GdIrGe (Pnma) | r2SCAN meta-GGA | energy of formation -0.94 eV per atom
copper nickel fluoride (CuNiF5) (Immm, orthorhombic) | r2SCAN+U | energy of formation -1.81 eV per atom
iron tetraphosphide (FeP4) (C2/c, monoclinic) | r2SCAN meta-GGA | energy of formation -0.35 eV per atom
sodium dysprosium plutonium sulfide (Na4DyPu3S8) (R-3m, rhombohedral) | r2SCAN meta-GGA | energy of formation -2.00 eV per atom
Zn2ScAsO6 (C2/c, monoclinic) | r2SCAN meta-GGA | energy of formation -2.07 eV per atom
CsTl(BH4)2 (R-3m) | r2SCAN meta-GGA | energy of formation -0.27 eV per atom
C28H32CdO9 (C2) | r2SCAN+rVV10 | energy of formation -0.34 eV per atom
C2H10N2O8P2Zn2 (C2/c, monoclinic) | r2SCAN+rVV10 | energy of formation -1.21 eV per atom
magnesium platinum aluminum germanide (Mg4Pt2AlGe) (P-6m2, hexagonal) | r2SCAN meta-GGA | energy of formation -0.70 eV per atom
MgHfRhZn intermetallic (F-43m, cubic) | r2SCAN meta-GGA | energy of formation -0.48 eV per atom
Pd3P2Se6S2 (P-3m1) | r2SCAN+rVV10 | energy of formation -0.29 eV per atom
rubidium yttrium thorium sulfide (Rb3Y2ThS6) (C2/m, monoclinic) | r2SCAN+rVV10 | energy of formation -2.09 eV per atom
Ba6Zn5Ga intermetallic (Cmmm, orthorhombic) | r2SCAN meta-GGA | energy of formation -0.20 eV per atom
lanthanum bismuth telluride (La2BiTe) (R-3m, rhombohedral) | r2SCAN+rVV10 | energy of formation -1.59 eV per atom
Sc5NiRh4 (P4/mmm) | r2SCAN meta-GGA | energy of formation -0.95 eV per atom
yttrium iridium germanide (YIrGe) (P-62m, hexagonal) | r2SCAN meta-GGA | energy of formation -0.98 eV per atom